DFT results

| Formula | Case | Method | Remark | Core-level O 1s binding-energy shift (relative to its element's mean in the defect-free film) [eV] |
|---|---|---|---|---|
| a-InGaO (In:Ga = 1:5) | O atom (of a hydroxyl; neighbours Ga at 1.87 Å (which has 4 O), Ga at 1.99 Å (5 O); H at 0.969 Å; 0.97 Å from the defect) at interstitial H (charge +1; as a hydroxyl; nearest metals Ga at 2.4 Å, Ga at 2.5 Å, Ga at 2.6 Å, Ga at 3.0 Å and Ga at 3.4 Å) | r²SCAN ΔSCF | a learned potential made the glass; without the cell's charged background, about 0.2 eV higher per unit of positive charge | 1.84 |